Formula & Case & Method & Remark & Result \\
\hline
ring opening of adsorbed cyclo[C(C)CHCHCHCH] to CHCHCHCHCC* on Rh(100) & - & r²SCAN+rVV10//rev-vdW-DF2 & not checked against measurements & ΔE of reaction with adsorbates at infinite separation 0.04 eV \\
the reaction CCHCC(O)CH2CH2CC* → CCCH2CH2CO* + CCHC* on Ir(100) & - & RPBE//rev-vdW-DF2 & not checked against measurements & ΔE of reaction with adsorbates at infinite separation 0.29 eV \\
reaction Ti(CH3CH(CH3)O)* → Ti* + CH3CH(CH3)O* on Si/Ti-terminated C54-TiSi2(131) (axes a < b < c) & - & r²SCAN+rVV10//rev-vdW-DF2 & this method puts whole depositions too far uphill & ΔE of reaction with adsorbates at infinite separation 0.67 eV \\
hydroxylated hexagonal La$_2$O$_3$(0001) surface with 10.0 OH/nm² & reaction O-H* + O-Ta(NtBu)(NEt2)2* → (O)2Ta(NtBu)(NEt2)* + HNEt2 (later ligand exchange; following O-H* + Ta(NtBu)(NEt2)3 → O-Ta(NtBu)(NEt2)2* + HNEt2; the grafted Ta is bonded to one O and one OH of the surface), surface supercell of 1.20 nm² & rev-vdW-DF2//r²SCAN+rVV10 & not checked against measurements; may be largely strain; other bonds change too & reaction energy with products at infinite separation 1.01 eV; reaction energy, final state = products on the surface before desorption 0.14 eV; energy cost of desorbing the gaseous product from the surface 0.87 eV \\
CH$_3$C(O)O* → CH$_3$CO* + O* on Pt(111) & - & rev-vdW-DF2 & not checked against measurements & ΔE of reaction with adsorbates at infinite separation 0.64 eV \\
H-terminated Si$_{0.5}$Ge$_{0.5}$(100)-(2×1) with one H per dimer atom & etch step (*Si)SiH3 → *SiH + SiH2(g) (SiH2 leaving; once the site has reacted with 2 H2), the Si atom with initial neighbours H 1.48 Å, H 1.48 Å, H 1.49 Å, Si 2.35 Å, cleaving both its 1.48 Å and its 2.35 Å bond, 1.22 nm² slab cell & HSE06-D3(BJ)//r²SCAN+rVV10 & r2SCAN+rVV10 missed its lab check on desorption; may include the relief of strain in an etched pit; one random arrangement of the alloy & reaction energy ΔE with the products at infinite separation 2.85 eV \\
the reaction SiH4* → SiH3* + H* on Ru(0001) precovered with 3.1 Me-amd per nm² & 1.59 nm² cell, Me-amd: N,N'-dimethylacetamidinate & optB88-vdW//rev-vdW-DF2 & not checked against measurements; an adsorbed state may be short-lived; it may split as it lands & ΔE of reaction with adsorbates at infinite separation -0.77 eV \\
reaction AlH* → Al* + H* on Al-terminated D023-ZrAl3(110) & - & r²SCAN+rVV10//rev-vdW-DF2 & this method puts whole depositions too far uphill & ΔE of reaction with adsorbates at infinite separation -0.18 eV \\
H-terminated Si(111) (one H per surface Si atom) & etch step (*Si)GeF3 → *SiF + GeF2(g) (GeF2 leaving), in-plane cell area of 1.15 nm² & HSE06-D3(BJ)//r²SCAN+rVV10 with a CCSD(T) cluster correction & r2SCAN+rVV10 missed its lab check on desorption & reaction energy ΔE with the products at infinite separation 0.40 eV \\
hydroxylated α-cristobalite SiO$_2$(101) (single silanols, 4.9 OH/nm²) & reaction O-H* + SiH2(NMe2)2 → O-SiH2(NMe2)* + HNMe2 (first ligand exchange), simulation cell of area 1.63 nm² & HSE06-D3(BJ)//r²SCAN+rVV10 & not checked against measurements; other bonds change too & reaction energy from separated reactants to separated products -0.92 eV; reaction energy ΔE$_r$ before product desorption, referenced to the separated reactants -1.68 eV; ΔE for desorption of the volatile product 0.76 eV \\
Ni(C$_2$H$_5$)Cl* → Ni(C$_2$H$_4$)Cl* + H* on Ni(111) & - & RPBE//rev-vdW-DF2 & this method puts whole depositions too far uphill & ΔE of reaction with adsorbates at infinite separation -0.30 eV \\
F-terminated m-HfO$_2$($\bar{1}$11) (18.3 F nm⁻²) & ligand transfer F* + AlCl(CH3)2 → Cl* + AlF(CH3)2, which hands Cl to a top Hf atom (originally bonded to 5 F and 3 O), cell area 1.31 nm² & rev-vdW-DF2//r²SCAN+rVV10 & not checked against measurements; the ligand ends on another atom; the starting site has a lower form; the surface is metastable, as it has a lower form & reaction energy from the most strongly bound state found to the separated products 1.46 eV \\
reaction Al(CH3CH(CH2)CH3)I* → AlI* + CH3CH(CH2)CH3* on Al/Cu-terminated η2-CuAl(001) (axes b < c < a) & - & rev-vdW-DF2 & this method puts whole depositions too far uphill & ΔE of reaction with adsorbates at infinite separation -0.17 eV \\
LaF$_3$(0001) & ligand transfer F* + AlCl(CH3)2 → Cl* + AlF(CH3)2, which hands Cl to a top La atom (originally bonded to 9 F; already with 1 Cl in place of as many F), cell area 1.33 nm² & r²SCAN+rVV10 & not checked against measurements; other bonds change too; the ligand ends on another atom & reaction energy from the separated reactants to the separated products -0.35 eV \\
dissociation of adsorbed CH$_3$OH into adsorbed CH$_2$OH and H on PF$_3$-precovered Mo(110) (3.6 PF$_3$ per nm²) & A = 1.12 nm² & optB88-vdW//rev-vdW-DF2 & not checked against measurements & ΔE of reaction with adsorbates at infinite separation -0.30 eV \\
the reaction SiH2I2* → SiH2I* + I* on Si-terminated CoSi2(111) precovered with 6.3 CH2CHCH2 per nm² & 1.12 nm² cell & optB88-vdW//rev-vdW-DF2 & not checked against measurements; the surface itself rearranges; the layer rearranges into a higher form than its reference, and a lower one may exist; the search may have missed a lower arrangement of the layer & ΔE of reaction with adsorbates at infinite separation 1.52 eV \\